amorphous InGaZnO_x (In/Ga/Zn molar ratio 5/1/6), O atom (of those within 4 Å) whose 1s level changes most at an O vacancy (charge 0); r2SCAN with a full core hole (remark: such values missed their lab check; a learned potential made the glass; some sites may ionize in a larger cell; some sites include a lasting rearrangement of the glass); SD (1σ) of the shift in O K-edge XANES centroid energy over 26 sites: 0.21 eV; 3-site average of the K-edge NEXAFS centroid shift for O bonded to 1 Ga and 3 Zn, with respect to the same atom in the defect-free cell: 0.11 eV; mean O K-edge center-of-mass shift with respect to the defect-free structure at the same site, 3 sites bonded to 2 In, 1 Ga and 1 Zn: -0.19 eV; 5-site average of the K-edge NEXAFS centroid shift for O bonded to 1 In and 3 Zn, with respect to the same atom in the defect-free cell: -0.01 eV